DFT results

1. Rh2NiMo (Pmmn): DFT (r2SCAN) minimum Mo–Rh interatomic distance 2.60 Å, minimum Ni–Rh interatomic distance 2.61 Å
2. Sn2Zr3ScC2 (P3m1): DFT (r2SCAN) minimum Zr–C interatomic distance 2.30 Å, minimum Sc–C interatomic distance 2.31 Å, minimum Zr–Sn interatomic distance 3.10 Å
3. Ir6NiMn (P4/mmm): DFT (r2SCAN) Ir–Ir nearest-neighbor distance 2.67 Å, minimum Ni–Ir interatomic distance 2.67 Å, minimum Mn–Ir interatomic distance 2.69 Å
4. SrCuAu4Zn2 (R-3m): DFT (r2SCAN) minimum Cu–Au interatomic distance 2.59 Å, minimum Au–Zn interatomic distance 2.63 Å, minimum Sr–Au interatomic distance 3.23 Å
5. Cd2Rb2Te2S (C2/m): r2SCAN+rVV10 minimum Cd–S interatomic distance 2.48 Å, minimum Cd–Te interatomic distance 2.86 Å, minimum Rb–S interatomic distance 3.26 Å
6. Ba10Sb4O3 (I4/mmm): r2SCAN+rVV10 minimum Ba–O interatomic distance 2.67 Å, minimum Ba–Sb interatomic distance 3.49 Å
7. HfAg2TeO6 (Fm-3m): DFT (r2SCAN) minimum Te–O interatomic distance 1.91 Å, minimum Hf–O interatomic distance 2.06 Å, minimum Ag–O interatomic distance 2.81 Å
8. Mg2BaCl6 (P-31m): r2SCAN+rVV10 minimum Mg–Cl interatomic distance 2.50 Å, minimum Ba–Cl interatomic distance 3.06 Å
9. Pt3PdBa9 (P2_1/m): DFT (r2SCAN) minimum Ba–Pt interatomic distance 3.07 Å, minimum Ba–Pd interatomic distance 3.20 Å
10. Pd12AgAl3 (P4/mmm): DFT (r2SCAN) minimum Pd–Al interatomic distance 2.70 Å, Pd–Pd nearest-neighbor distance 2.71 Å, minimum Pd–Ag interatomic distance 2.77 Å
11. InTl2Rb3Cl6 (C2/m): r2SCAN+rVV10 minimum In–Cl interatomic distance 3.20 Å, minimum Tl–Cl interatomic distance 3.21 Å, minimum Rb–Cl interatomic distance 3.24 Å
12. CuAgSb (F-43m): DFT (r2SCAN) minimum Cu–Ag interatomic distance 2.67 Å, minimum Cu–Sb interatomic distance 2.67 Å
13. Ce2NaSe4 (I-42d): DFT (r2SCAN) minimum Ce–Se interatomic distance 2.93 Å, minimum Na–Se interatomic distance 2.97 Å
14. RuCuAl2 (P4/mmm): DFT (r2SCAN) minimum Cu–Al interatomic distance 2.57 Å, minimum Ru–Al interatomic distance 2.57 Å
15. Rh4MoZr5 (P4/mmm): DFT (r2SCAN) minimum Zr–Rh interatomic distance 2.80 Å, minimum Zr–Mo interatomic distance 2.85 Å
16. C8H6BrN3S (P2_1/c): r2SCAN+rVV10 minimum H–N interatomic distance 1.02 Å, minimum C–H interatomic distance 1.08 Å, minimum C–N interatomic distance 1.30 Å, C–C nearest-neighbor distance 1.38 Å, minimum C–S interatomic distance 1.74 Å, minimum C–Br interatomic distance 1.90 Å
17. PtNi (Cm): DFT (r2SCAN) minimum Ni–Pt interatomic distance 2.54 Å, Ni–Ni nearest-neighbor distance 2.58 Å
18. CoFeB2 (Amm2): DFT (r2SCAN) B–B nearest-neighbor distance 1.82 Å, minimum Fe–B interatomic distance 2.09 Å, minimum Co–B interatomic distance 2.10 Å
19. Rh4ScGe2 (Pnma): DFT (r2SCAN) minimum Rh–Ge interatomic distance 2.37 Å, minimum Sc–Rh interatomic distance 2.66 Å
20. AgSr3Ba (Cm): DFT (r2SCAN) minimum Sr–Ag interatomic distance 3.24 Å, minimum Ba–Ag interatomic distance 3.42 Å
21. Al6Ag (R-3m): DFT (r2SCAN) Al–Al nearest-neighbor distance 2.80 Å, minimum Ag–Al interatomic distance 2.81 Å
22. Al2PtLaSi (I4mm): DFT (r2SCAN) minimum Pt–Si interatomic distance 2.41 Å, minimum Pt–Al interatomic distance 2.47 Å, minimum La–Si interatomic distance 3.14 Å
23. Cs2CuNiCl6 (I4/mmm): r2SCAN+U+rVV10 minimum Ni–Cl interatomic distance 2.28 Å, minimum Cu–Cl interatomic distance 2.31 Å, minimum Cs–Cl interatomic distance 3.45 Å
24. MgSnF4 (C2): r2SCAN+rVV10 minimum Mg–F interatomic distance 1.93 Å, minimum Sn–F interatomic distance 2.09 Å